## bare α-Al2O3 (0001) substrate, surface Al atom (bonded to 5 O; 1.1 Å below the adsorbate-free surface's top heavy atom; one of 2 alike) beside reacted NF3 (split into NO (with O from the slab, with no bond to the surface) and 3 × F (on Al)), θ = 0.73 nm⁻²
r2SCAN ΔSCF on r2SCAN+rVV10 geometries results
remark: its lab check passed, but had no case like this; its calibration, in a metal, may not carry over; other products may be lower
core-level Al 2p3/2 binding energy (from the vacuum level of the adsorbate-free surface, calibrated to one measured line): 78.79 eV